First-principles data

## O vacancy near the interface of amorphous Al₂O₃ on monolayer MoS₂, 2.1 Å into the amorphous Al2O3 from interface 1, total charge 0, reaction: the O vacancy + H2 → 2 H on its cations
r²SCAN+rVV10 + transition-state theory with a kT/h prefactor results
remark: one path at one site in one model; may include a change elsewhere in the stack; not checked against measurements
log10 of the zero-point-corrected forward rate per second (at 125 °C): 8.8
log10 of the zero-point-corrected forward rate per second (at 400 °C): 10.7
log10 of the zero-point-corrected reverse rate per second (at 125 °C): -3.8
log10 of the zero-point-corrected reverse rate per second (at 400 °C): 3.3

## V_O near the interface of HfO₂/SiO₂ on Si₀.₇₅Ge₀.₂₅(001) pseudomorphically strained to Si, 1.2 Å into the amorphous SiO2 from interface 1, the upper (001) face of Si0.75Ge0.25 against SiO2, total charge 0, reaction: Si-Si + HF → Si-F + H-Si
HISS + transition-state theory with a kT/h prefactor results
remark: one path at one site in one model; may include a change elsewhere in the stack; not checked against measurements
log10 of the zero-point-corrected forward rate per second (at 125 °C): 2.5
log10 of the zero-point-corrected forward rate per second (at 400 °C): 7.0
log10 of the zero-point-corrected reverse rate per second (at 125 °C): -34.9
log10 of the zero-point-corrected reverse rate per second (at 400 °C): -15.1

## a Si dangling bond (backed by two O and one Si) near the interface of SiO2 on Si(001) (model 2), 0.9 Å into the amorphous SiO2 from interface 1, total charge 0, reaction: Si-H + H2S → Si-SH + H2
HSE06 + transition-state theory with a kT/h prefactor results
remark: one path at one site in one model; not checked against measurements
log10 of the zero-point-corrected forward rate per second (at 125 °C): -7.7
log10 of the zero-point-corrected forward rate per second (at 400 °C): 1.0
log10 of the zero-point-corrected reverse rate per second (at 125 °C): -3.1
log10 of the zero-point-corrected reverse rate per second (at 400 °C): 3.7

## nitrogen dangling bond with two N–Si back bonds near the interface between SiO₂ and Si₃N₄, 2.8 Å into the amorphous Si3N4 from interface 2, total charge 0, reaction: N-H → bare N + H on a nearby anion
HISS + transition-state theory with a kT/h prefactor results
remark: one path at one site in one model; not checked against measurements
log10 of the zero-point-corrected forward rate per second (at 125 °C): -8.1
log10 of the zero-point-corrected forward rate per second (at 400 °C): 0.7

## normal Si–O bond near the interface of SiO₂ on Si₀.₇₅Ge₀.₂₅(001) with its lattice strained to that of Si, 0.8 Å into the amorphous SiO2 from interface 1, total charge 0, reaction: Si-O + H2O → Si-OH + H-O
HISS + transition-state theory with a kT/h prefactor results
remark: one path at one site in one model; the bonds that change differ from those named; not checked against measurements
log10 of the zero-point-corrected forward rate per second (at 125 °C): -13.7
log10 of the zero-point-corrected forward rate per second (at 400 °C): -2.6
log10 of the zero-point-corrected reverse rate per second (at 125 °C): 7.3
log10 of the zero-point-corrected reverse rate per second (at 400 °C): 9.9

## unsaturated bond on a C atom bonded to three Si atoms, close to the interface of SiO₂ on 4H-SiC(11̄00), 1.2 Å into the 4H-SiC from interface 2, total charge 0, reaction: C• + H2 → C-H + H
RPBE + transition-state theory with a kT/h prefactor results
remark: one path at one site in one model; the same calculation in HSE06 missed its lab check
log10 of the zero-point-corrected forward rate per second (at 125 °C): 0.3
log10 of the zero-point-corrected forward rate per second (at 400 °C): 5.7
log10 of the zero-point-corrected reverse rate per second (at 125 °C): 6.1
log10 of the zero-point-corrected reverse rate per second (at 400 °C): 9.1

## an O vacancy near the interface of amorphous Al2O3 on ZnO(11-20), 5.5 Å into the ZnO from interface 1, total charge +2, reaction: H in the O vacancy + H on a nearby anion → the vacancy + H2
HISS + transition-state theory with a kT/h prefactor results
remark: one path at one site in one model; the reactants have a lower arrangement; not checked against measurements
log10 of the zero-point-corrected forward rate per second (at 125 °C): -2.1
log10 of the zero-point-corrected forward rate per second (at 400 °C): 4.3

## Ge DB backed by three Ge atoms near the Ge(001)/GeO₂ interface, 1.5 Å into the Ge from interface 2, total charge 0, reaction: Ge• + H2O → Ge-OH + H
r²SCAN + transition-state theory with a kT/h prefactor results
remark: one path at one site in one model; more than one step, with one saddle converged; not checked against measurements
log10 of the zero-point-corrected forward rate per second (at 125 °C): -4.2
log10 of the zero-point-corrected forward rate per second (at 400 °C): 3.0

## O-vacancy defect close to the Al₂O₃ (amorphous)/SnO(001) heterointerface, 7.6 Å into the SnO from interface 1, total charge 0, reaction: the O vacancy + H2 → 2 H on its cations
RPBE + transition-state theory with a kT/h prefactor results
remark: one path at one site in one model; not checked against measurements
log10 of the zero-point-corrected forward rate per second (at 125 °C): 10.4
log10 of the zero-point-corrected forward rate per second (at 400 °C): 11.6
log10 of the zero-point-corrected reverse rate per second (at 125 °C): 1.4
log10 of the zero-point-corrected reverse rate per second (at 400 °C): 6.3

## Si DB backed by three Si atoms near the Si(001)/HfSiO₄ interface, 0.5 Å into the Si from interface 2, the lower (001) face of Si against HfSiO4, total charge 0, reaction: Si• + HF → Si-F + H
HISS + transition-state theory with a kT/h prefactor results
remark: one path at one site in one model; the released atom ends up bonded, not free; not checked against measurements
log10 of the zero-point-corrected forward rate per second (at 125 °C): -5.6
log10 of the zero-point-corrected forward rate per second (at 400 °C): 2.2
log10 of the zero-point-corrected reverse rate per second (at 125 °C): -9.1
log10 of the zero-point-corrected reverse rate per second (at 400 °C): 0.1

## V_O near the SiO₂/GaN interface on the polar faces of GaN, 6.1 Å into the amorphous SiO2 from interface 1, the Ga face, (0001), of GaN against SiO2, total charge 0, reaction: Si-Si + HF → Si-F + H-Si
RPBE + transition-state theory with a kT/h prefactor results
remark: one path at one site in one model; may include a change elsewhere in the stack; not checked against measurements
log10 of the zero-point-corrected forward rate per second (at 125 °C): -0.2
log10 of the zero-point-corrected forward rate per second (at 400 °C): 5.4
log10 of the zero-point-corrected reverse rate per second (at 125 °C): -34.9
log10 of the zero-point-corrected reverse rate per second (at 400 °C): -15.2

## O vacancy near the SiO₂/strained-Si₀.₅Ge₀.₅(001) interface, strain set by Si, 5.7 Å into the amorphous SiO2 from interface 1, total charge 0, reaction: Si-Si + H2 → Si-H + H-Si
HSE06 + transition-state theory with a kT/h prefactor results
remark: one path at one site in one model; the reactants have a lower arrangement; not checked against measurements
log10 of the zero-point-corrected forward rate per second (at 125 °C): -8.3
log10 of the zero-point-corrected forward rate per second (at 400 °C): 0.6

## a Ga dangling bond (backed by two As and one O) near the interface of Al2O3 on cation-terminated In0.5Ga0.5As(001), 0.5 Å into the In0.5Ga0.5As from interface 1, the upper cation-terminated (001) face of In0.5Ga0.5As against Al2O3, total charge 0, reaction: Ga-H → bare Ga + H on a nearby anion
HSE06 + transition-state theory with a kT/h prefactor results
remark: one path at one site in one model; not checked against measurements
log10 of the zero-point-corrected forward rate per second (at 125 °C): -2.0
log10 of the zero-point-corrected forward rate per second (at 400 °C): 4.3
log10 of the zero-point-corrected reverse rate per second (at 125 °C): 10.3
log10 of the zero-point-corrected reverse rate per second (at 400 °C): 11.6

## non-defective Si–O bond near the monoclinic HfO₂(001)/amorphous SiO₂ interface, 0.6 Å into the amorphous SiO2 from interface 1, total charge 0, reaction: Si-O + NH3 → Si-NH2 + H-O
HSE06 + transition-state theory with a kT/h prefactor results
remark: one path at one site in one model; the bonds that change differ from those named; not checked against measurements
log10 of the zero-point-corrected forward rate per second (at 125 °C): -7.2
log10 of the zero-point-corrected forward rate per second (at 400 °C): 1.3
log10 of the zero-point-corrected reverse rate per second (at 125 °C): -3.0
log10 of the zero-point-corrected reverse rate per second (at 400 °C): 3.8

## a regular Al-O bond near the interface of amorphous Al2O3 on amorphous SiO2, 0.6 Å into the amorphous Al2O3 from interface 1, total charge 0, reaction: among the atoms of Al-O + HF, a step that breaks Al-O, Al-O, Al-F and O-H and forms Al-F, Al-F, O-H and O-H
HSE06 + transition-state theory with a kT/h prefactor results
remark: one path at one site in one model; a more direct path may be much lower; not checked against measurements
log10 of the zero-point-corrected forward rate per second (at 125 °C): -19.1
log10 of the zero-point-corrected forward rate per second (at 400 °C): -5.8
log10 of the zero-point-corrected reverse rate per second (at 125 °C): -15.7
log10 of the zero-point-corrected reverse rate per second (at 400 °C): -3.8

## ordinary Ga–O bond near the interface between the Al₂O₃ film and the Al₀.₂₅Ga₀.₇₅N(0001) surface, 0.1 Å into the amorphous Al2O3 from interface 1, the Ga face, (0001), of Al0.25Ga0.75N against Al2O3, total charge 0, reaction: Ga-O + H2 → Ga-H + H-O
HISS + transition-state theory with a kT/h prefactor results
remark: one path at one site in one model; not checked against measurements
log10 of the zero-point-corrected forward rate per second (at 125 °C): 2.3
log10 of the zero-point-corrected forward rate per second (at 400 °C): 6.9
log10 of the zero-point-corrected reverse rate per second (at 125 °C): 7.1
log10 of the zero-point-corrected reverse rate per second (at 400 °C): 9.7

## O vacancy near the amorphous Al₂O₃/β-Ga₂O₃(2̄01) interface, 6.0 Å into the β-Ga2O3 from interface 1, total charge +2, reaction: H in the O vacancy + H on a nearby anion → the vacancy + H2
HISS + transition-state theory with a kT/h prefactor results
remark: one path at one site in one model; not checked against measurements
log10 of the zero-point-corrected forward rate per second (at 125 °C): -1.6
log10 of the zero-point-corrected forward rate per second (at 400 °C): 4.5
log10 of the zero-point-corrected reverse rate per second (at 125 °C): 5.1
log10 of the zero-point-corrected reverse rate per second (at 400 °C): 8.5

## In dangling bond (back-bonded to two P and one O) near the Al₂O₃/In-terminated InP(001) interface, 0.4 Å into the InP from interface 2, the lower cation-terminated (001) face of InP against Al2O3, total charge 0, reaction: In-H + H′2 → In-H′ + HH′
r²SCAN+rVV10 + transition-state theory with a kT/h prefactor results
remark: one path at one site in one model; not checked against measurements
log10 of the zero-point-corrected forward rate per second (at 125 °C): 5.0
log10 of the zero-point-corrected forward rate per second (at 400 °C): 8.5

## Ge_2O≡Ge dangling bond near the Ge(001)/Al₂O₃ interface, 0.9 Å into the Ge from interface 1, the upper (001) face of Ge against Al2O3, total charge -1, reaction: Ge-H + H in a bond of the channel → bare Ge + H2
r²SCAN + transition-state theory with a kT/h prefactor results
remark: one path at one site in one model; the reactants have a lower arrangement; not checked against measurements
log10 of the zero-point-corrected forward rate per second (at 125 °C): 7.6
log10 of the zero-point-corrected forward rate per second (at 400 °C): 10.0

## O vacancy near the interface of amorphous HfO₂ on monolayer WSe₂, 1.5 Å into the amorphous HfO2 from interface 2, total charge +1, reaction: H in the O vacancy → the vacancy + H on a nearby anion
HSE06+D3(BJ) + transition-state theory with a kT/h prefactor results
remark: one path at one site in one model; may include a change elsewhere in the stack; not checked against measurements
log10 of the zero-point-corrected forward rate per second (at 125 °C): -15.1
log10 of the zero-point-corrected forward rate per second (at 400 °C): -3.4
log10 of the zero-point-corrected reverse rate per second (at 125 °C): 7.3
log10 of the zero-point-corrected reverse rate per second (at 400 °C): 9.8

## regular Si-N bond in the near-interface region of Si₃N₄ on the polar surfaces of Al₀.₂₅Ga₀.₇₅N, 1.1 Å into the amorphous Si3N4 from interface 2, the N face, (000-1), of Al0.25Ga0.75N against Si3N4, total charge 0, reaction: Si-N + HF → Si-F + H-N
r²SCAN + transition-state theory with a kT/h prefactor results
remark: one path at one site in one model; the bonds that change differ from those named; may include a change elsewhere in the stack; not checked against measurements
log10 of the zero-point-corrected forward rate per second (at 125 °C): -26.4
log10 of the zero-point-corrected forward rate per second (at 400 °C): -10.1
log10 of the zero-point-corrected reverse rate per second (at 125 °C): -30.3
log10 of the zero-point-corrected reverse rate per second (at 400 °C): -12.4

## an As dangling bond (backed by two Ga) near the interface of Al2O3 on As-terminated GaAs(001), 0.7 Å into the GaAs from interface 1, the upper As-terminated (001) face of GaAs against Al2O3, total charge 0, reaction: among the atoms of As-H + H2O, a step that breaks As-H and O-H and forms As-As, Al-O and H-H
r²SCAN+rVV10 + transition-state theory with a kT/h prefactor results
remark: one path at one site in one model; a more direct path may be much lower; not checked against measurements
log10 of the zero-point-corrected forward rate per second (at 125 °C): 10.7
log10 of the zero-point-corrected forward rate per second (at 400 °C): 11.8
log10 of the zero-point-corrected reverse rate per second (at 125 °C): 0.6
log10 of the zero-point-corrected reverse rate per second (at 400 °C): 5.9

## N vacancy near the amorphous Al₂O₃/amorphous Si₃N₄ interface, 0.3 Å into the amorphous Si3N4 from interface 1, total charge +1, reaction: among the atoms of the N vacancy + H2, a step that breaks Si-Si, Al-O, Al-O and H-H and forms Si-H, Si-H, Al-O and Al-H
r²SCAN + transition-state theory with a kT/h prefactor results
remark: one path at one site in one model; a more direct path may be much lower; not checked against measurements
log10 of the zero-point-corrected forward rate per second (at 125 °C): 4.0
log10 of the zero-point-corrected forward rate per second (at 400 °C): 7.9
log10 of the zero-point-corrected reverse rate per second (at 125 °C): -0.9
log10 of the zero-point-corrected reverse rate per second (at 400 °C): 5.0